First-principles data

At the r2SCAN level, ZrMo2O8 (Pmn21) (+2% uniaxial strain along [001], other dimensions held) shows an E<sub>strained</sub> − E<sub>unstrained</sub> of 2.285 meV per atom and a uniaxial stress (tension positive) of 1.871 GPa.

According to PBEsol, GaPO4 (I-4) (+1.5% uniaxial strain along [110], other dimensions held) has an E<sub>strained</sub> − E<sub>unstrained</sub> of 0.278 meV per atom and a uniaxial stress (tension positive) of 0.632 GPa.

According to MACE-MPA-0 (machine-learned potential), CoNi2Ga (P4/mmm) (-1% uniaxial strain along [001]) has an E<sub>strained</sub> − E<sub>unstrained</sub> of 0.525 meV per atom and a uniaxial stress (tension positive) of -1.409 GPa.

At the HISS level, Ge5Si2C (P3m1) (+1.5% uniaxial strain along [11-20]) shows an E<sub>strained</sub> − E<sub>unstrained</sub> of 2.145 meV per atom and a uniaxial stress (tension positive) of 2.433 GPa.